Calculations on the aluminum arsenide (110)/yttrium dititanate (110) interface with r²SCAN+rVV10 with HSE06 band edges yield a valence offset (film less substrate) of 1.43 eV and a conduction offset (film less substrate) of -1.10 eV.

With DFT (r2SCAN), we obtain for InAlP₂(110) with a vanadium digermanide overlayer an interface energy of 1.04 J/m².

With r²SCAN+rVV10, we obtain for magnesium fluoride (100) grown on tungsten disilicide (001) (remark: an idealized interface; this method failed its lab check) an inverse interface capacitance with frozen ions of 1.9 m²/F and an added equivalent oxide thickness with frozen ions of 0.6 Å.

With DFT (r2SCAN), we obtain for Ga₂AsSb(110) with a lutetium overlayer an interface energy of -2.63 J/m².

With r²SCAN+rVV10, we obtain for 1T'-MoTe₂(001) grown on nickel germanide (001) a work of separation of 0.73 J/m², a shortest distance across of 2.62 Å and a contact potential of 0.09 eV.

With r²SCAN+rVV10, we obtain for nickel diantimonide (010) grown on diiron boride (001) a work of separation of 2.18 J/m², a shortest distance across of 2.02 Å and a contact potential of -0.49 eV.

Calculations on lanthanum lutetium oxide (111) grown on dimolybdenum nitride (101), which rearranged with r²SCAN+rVV10 (remark: it rests on a soft mode; an idealized interface; this method failed its lab check) yield an inverse interface capacitance with relaxed ions of 1.3 m²/F and an added equivalent oxide thickness with relaxed ions of 0.4 Å.

Calculations on the rhodium(100)/c-BN(110) interface with r²SCAN+rVV10 with HSE06 band edges (remark: this method failed a lab check: a barrier's change between two metals on one substrate) yield an electron barrier of 3.28 eV and a hole barrier of 2.52 eV.

Calculations on In2Se3-tet on PbI2 with r²SCAN+rVV10 with HSE06 band edges (remark: this method failed a lab check: barrier for holes) yield a hole barrier from the lower sheet into the upper of -1.300 eV.

With r²SCAN+rVV10 with HSE06 band edges, we obtain for the lithium bromide (110)/Sr₃Sn₂O₇(100) interface a valence offset (film less substrate) of 0.47 eV and a conduction offset (film less substrate) of 2.47 eV.

Calculations on platinum manganese (001) grown on BaCu₂O₂(001) with r²SCAN+rVV10 yield a shortest distance across of 2.61 Å and an interface dipole of 1.73 eV.

With r²SCAN+rVV10, we obtain for the zinc germanium arsenide (101)/magnesium silicon arsenide (101) interface, coincidence cell 2 (remark: not checked against measurements) a valence offset (film less substrate) of 0.65 eV and a conduction offset (film less substrate) of -0.20 eV.